{"formula": "Cu2HgSnTeS3", "sg": "#8", "case": "temperature: 300", "xc": "PBEsol", "remark": "without scattering by electrons", "lattice thermal conductivity along the most conductive direction at 300 K from the Boltzmann transport equation with PBEsol [W/(m·K)]": 2.28, "average lattice thermal conductivity of the isotopically pure crystal at 300 K (BTE, PBEsol) [W/(m·K)]": 2.07, "a-axis lattice thermal conductivity at 300 K (BTE, PBEsol) [W/(m·K)]": 2.27, "lattice thermal conductivity along the b axis at 300 K from the Boltzmann transport equation with PBEsol [W/(m·K)]": 2.24, "c-axis lattice thermal conductivity at 300 K (BTE, PBEsol) [W/(m·K)]": 1.84}
{"formula": "Gd2Cl3", "sg": "C2/m", "case": "temperature: 300", "xc": "PBEsol", "remark": "without scattering by spins", "lattice thermal conductivity along the most conductive direction at 300 K from the Boltzmann transport equation with PBEsol [W/(m·K)]": 4.80, "average lattice thermal conductivity of the isotopically pure crystal at 300 K (BTE, PBEsol) [W/(m·K)]": 3.00, "a-axis lattice thermal conductivity at 300 K (BTE, PBEsol) [W/(m·K)]": 1.59, "lattice thermal conductivity along the b axis at 300 K from the Boltzmann transport equation with PBEsol [W/(m·K)]": 4.80, "c-axis lattice thermal conductivity at 300 K (BTE, PBEsol) [W/(m·K)]": 1.73}